DFT results

We ran GGA-PBEsol on Ga replacing Ge (GaGe) in barium nickel germanide (BaNi₃Ge₂) [P6₃/mmc] (1/12 substitution) and found that its density of electronic states g(E) within roughly 0.4 eV on either side of the Fermi level is 0.651 states/eV per atom.
We ran r²SCAN on Bi replacing Te (BiTe) (next to 3 Ti) in a sheet of ordered Zr₀.₂₅Ti₀.₇₅Te₂ (1/24 substitution) and found that its unit-cell edge length a is 7.717 Å, its separation of the outermost nuclei along the surface normal is 3.588 Å, its average distance from the dopant site to its 3 nearest neighbors is 2.893 Å and its relative change in area per atom is 0.374 %.
We ran optB88-vdW on Ni replacing Pd (NiPd) in Mg-Pd-Zn compound Mg₅PdZn₂ [Fmmm] (1/4 substitution) and found that its density of electronic states g(E) within roughly 0.4 eV on either side of the Fermi level is 0.325 states/eV per atom.
We ran PET-OMAD-S+D3(BJ) (machine-learned potential) on the (010) surface of beryllium zinc sulfide (BeZn₂S₃) [Imm2] (film thickness 16.5 Å) and found that its surface formation energy is 0.86 J/m2.
We ran GGA-PBEsol on a neutral Te vacancy in SrNi2TeO6 [R3] (40-atom cell) (remark: doubtful: a label or description may not fit the structure that was computed) and found that its theoretical gap between the highest occupied and lowest unoccupied levels is 0.000 eV.
We ran r²SCAN on KLiTa2O6 [R3] (remark: doubtful: it includes the strain energy of another functional's geometry) and found that its mixing energy relative to LiTaO₃ and KTaO₃ in the R3c structure is 57.95 meV atom⁻¹.
When ScInN2 [P-4m2] is calculated with M11, the theoretical largest energy gap near the Fermi level is 7.351 eV and the theoretical gap between the highest occupied and lowest unoccupied levels is 7.351 eV.
We ran HSE on Mg₅Pb₃S₄Se₂Te₂ [I4mm] and found that its theoretical energy gap is 0.00 eV.
When the (100) surface of LaAg2Sn2 [I4/mmm] (9.0 Å film) is calculated with r²SCAN+SOC, the surface formation energy is 1.07 J/m2.
When a sheet of MnTe2S6 [C2/m] (2 layers) is calculated with rVV10, the energy of cleavage is 0.38 J/m2.
We ran r²SCAN+D3(BJ)-ATM on the (110) surface of double perovskite Ba₂CdTeO₆ (film thickness 8.8 Å) and found that its E_vac − E_VBM is 5.90 eV.
When a neutral Zn-on-Sc antisite (ZnSc) (next to 1 Ni, 6 Sc and 7 Zn) in Sc-Ni-Zn compound Sc₆NiZn₅ [Cmmm] (36-atom cell, chemical potentials of the pure elements) is calculated with GGA-PBEsol, the defect formation energy is 0.67 eV.
We ran r²SCAN+rVV10 on the (101̄1) surface of Ru-Ir-Co compound RuIr₂Co₂ [R3̄m] (film thickness 9.1 Å) and found that its net spin moment is 1.05 μB/atom.
We ran BEEF-vdW on Hg replacing Ga (HgGa) in Zr-Cu-Ga compound ZrCu₂Ga [Fm3̄m] (1/8 substitution) and found that its density of electronic states g(E) within roughly 0.4 eV on either side of the Fermi level is 0.310 states/eV per atom.
When a neutral C vacancy in Mn4ZnGaC2 [P-6m2] (32-atom cell) is calculated with r²SCAN, the average outward breathing displacement of the defect's nearest neighbours is 0.040 Å and the displacement d_max of the most displaced host atom is 0.051 Å.
When the (101) surface of Cs₂GeCl₄Br₂ [I4/mmm] (film thickness 11.9 Å) is calculated with HSE, the E_vac − E_VBM is 7.06 eV.